Computed values

formula	case	functional	Bi-H distance (center to ligand) [Å]	H-Bi-H angle [degrees]
gaseous BiH2⁺	singlet, cation of: bismuth dihydride	ωB97X-D3(BJ)	1.771	90